{"formula": "amorphous Al₂O₃ with 7.2 OH per 100 Å² of surface", "case": "reaction O-H* + MoO2Cl2 → O-MoO2Cl* + HCl at a full inhibitor layer of acetylacetone (enol) (bound by Hacac + OH* → C5H7O2* + H2O; 3.6 per nm²), less one molecule per cell,, supercell area of 1.11 nm²", "xc": "optB88-vdW//r2SCAN+rVV10", "remark": "not checked against measurements; one patch of a glass that a learned potential made; the slab has a lower form; the top may be a constrained point on the way into the layer", "energy of the transition state with respect to the separated reactants [eV]": -0.23}
{"formula": "sublimation Zr2(dmap)2(OiPr)6(s) → Zr2(dmap)2(OiPr)6(g)", "case": "ordered representation of a disordered molecular crystal, in space group P-1, primitive cell containing 2 formula units", "xc": "r2SCAN-D4//rev-vdW-DF2", "remark": "the same calculation in rev-vdW-DF2 missed its lab check on differences between like compounds", "electronic energy change on sublimation (no vibrational terms) [kJ mol⁻¹]": 140.0, "ΔH_sub(298 K) estimated as ΔE_static − 2RT [kJ mol⁻¹]": 135.1, "D4 term of the sublimation energy excluding zero-point and thermal effects [kJ mol⁻¹]": 104.4}
{"formula": "F adatom on the Si-terminated (111) surface of NiSi₂", "xc": "detailed balance with unit sticking on RPBE//rev-vdW-DF2", "remark": "the same calculation in rev-vdW-DF2 missed its lab check on binding energies", "log10(k_des/s⁻¹) at 200 °C": -38.3, "log10(k_des/s⁻¹) at 300 °C": -29.1, "log10(k_des/s⁻¹) at 400 °C": -22.6}
{"formula": "gaseous MoH2Cl2", "case": "name: dichlorodihydridomolybdenum", "xc": "CCSD(T)//ωB97X-D3(BJ)", "remark": "not checked against measurements", "vertical ionisation energy (VIE) [eV]": 8.95, "vertical EA [eV]": 1.84, "AEA [eV]": 2.46, "vertical detachment energy of the anion [eV]": 2.87}